First-principles data

## adsorbed CH2OH on Mo(321) with preadsorbed I at 6.3 atoms/nm², cell cross-section 1.11 nm^2
rev-vdW-DF2 results
total net Bader charge summed over the adsorbate atoms: -0.43 e
work function change upon adsorption, ΔΦ: -0.08 eV
harmonic ν_max of the adsorbate: 3494 cm-1

## WF6 adsorbed on bare Ru(10-10), coverage 1.09 per nm², intact
r²SCAN+rVV10 results
q_ads (Bader, net): -1.22 e
adsorption-induced work function change: 1.35 eV

## Ta(NMe2)5 adsorbed on Si(111), with one Cl on each top Si atom, non-dissociative adsorption, θ = 0.87 nm⁻²
r²SCAN+rVV10 results
remark: the gap nearly closes, so it's sensitive to the cell and method
q_ads (Bader, net): 0.04 e
vacuum level shift ΔE_vac due to adsorption: -0.34 eV

## Al(C2H5)3 adsorbed on Al-terminated RuAl(100) precovered with 5.6 Cl per nm², 1.07 nm² cell
rev-vdW-DF2 results
remark: the search may have missed a lower arrangement of the layer
total net Bader charge summed over the adsorbate atoms: 0.04 e
work function change upon adsorption, ΔΦ: -0.82 eV
harmonic ν_max of the adsorbate: 3020 cm-1

## NiCl adsorbed on Ni-terminated δ-Ni2Si(100) (axes b < a < c) precovered with 22.9 Ni per nm², cell cross-section 1.05 nm^2
rev-vdW-DF2 results
total net Bader charge summed over the adsorbate atoms: -0.29 e
work function change upon adsorption, ΔΦ: 0.17 eV
harmonic ν_max of the adsorbate: 311 cm-1

## Al(CH3)2Cl adsorbed on Al-terminated γ-TiAl(110) precovered with 17.5 Al per nm², cell cross-section 1.37 nm^2
rev-vdW-DF2 results
remark: an adsorbed state may be short-lived
total net Bader charge summed over the adsorbate atoms: -0.28 e
work function change upon adsorption, ΔΦ: 0.11 eV
harmonic ν_max of the adsorbate: 2996 cm-1

## SiH3N(CH3)2 adsorbed on a silicon-terminated Mo3Si(110) slab precovered with 7.4 bromine atoms per nm², cell cross-section 1.35 nm^2
rev-vdW-DF2 results
total net Bader charge summed over the adsorbate atoms: 0.06 e
work function change upon adsorption, ΔΦ: -0.28 eV
harmonic ν_max of the adsorbate: 3009 cm-1

## SiH3SiHSiH3 adsorbed on a Co/Si-terminated CoSi(100) slab already carrying 1.3 iPr-amd per nm², 1.56 nm² cell, iPr-amd: N,N'-diisopropylacetamidinate
rev-vdW-DF2 results
total net Bader charge summed over the adsorbate atoms: -0.12 e
work function change upon adsorption, ΔΦ: 0.10 eV
harmonic ν_max of the adsorbate: 2175 cm-1